Calculated properties

| Formula | System | Functional | Remark | Core-electron binding energy shift ΔCEBE of Zn 2p from the Zn mean in the defect-free film [eV] |
|---|---|---|---|---|
| In-Zn-O in the amorphous phase (In:Zn at. ratio 1:2) | Zn atom (neighbours O at 1.95, 1.99 and 2.07 Å; H at 1.62 Å; nearest metal Zn at 2.95 Å; 1.62 Å from the defect) at an O vacancy holding two H (charge 0; as two H on metals; the missing O was bonded to 2 In and 2 Zn; nearest metals Zn at 1.9 Å, In at 2.4 Å, Zn at 2.6 Å, In at 2.8 Å and Zn at 3.0 Å) | r²SCAN ΔSCF | not checked against measurements; a learned potential made the glass | 0.18 |
| a-InGaZnO (In:Ga:Zn = 1:3:6) | Zn atom (neighbours O at 1.83, 1.88 and 1.89 Å; nearest metal Zn at 2.99 Å; 2.62 Å from the defect) at an O vacancy (charge +2; the missing O was bonded to 4 Zn; nearest metals Zn at 2.1 Å, Zn at 2.6 Å, Zn at 2.8 Å, Zn at 2.9 Å and Ga at 3.5 Å) | HSE06 ΔSCF on r²SCAN geometries | not checked against measurements; a learned potential made the glass; without the cell's charged background, about 0.2 eV higher per unit of positive charge | 0.81 |
| amorphous In-Zn oxide (In:Zn = 1:1) | Zn atom (neighbours O at 1.95, 1.96, 2.05 and 2.18 Å; H at 1.83 Å; nearest metal Zn at 2.76 Å; 1.83 Å from the defect) at an O vacancy with one H 4.6 Å away (charge -1; as H on metal; the missing O was bonded to 3 In and 1 Zn; the metals nearest to the vacant site are In at 1.7 Å, In at 2.3 Å, In at 2.5 Å, In at 2.5 Å and Zn at 3.5 Å) | LAK ΔSCF on r²SCAN geometries | not checked against measurements; a learned potential made the glass; it may ionize in a larger cell; metals trap two of the electrons, and in HSE06 such forms are almost never as stable as charge +1; without the cell's charged background, about 0.2 eV higher per unit of positive charge | -0.25 |
| Ga-Zn-O in the amorphous phase (Ga:Zn at. ratio 1:2) | Zn atom (neighbours O at 1.90, 1.96 and 2.00 Å; H at 1.67 Å; nearest metal Zn at 3.01 Å; 1.67 Å from the defect) at interstitial H (charge -1; as H on metal; nearest metals Zn at 1.7 Å, Zn at 1.8 Å, Zn at 2.7 Å, Zn at 3.0 Å and Zn at 3.3 Å) | LAK ΔSCF on r²SCAN geometries | not checked against measurements; a learned potential made the glass; usually not the lowest form at this charge; includes a lasting rearrangement of the glass; without the cell's charged background, about 0.2 eV higher per unit of positive charge | -0.46 |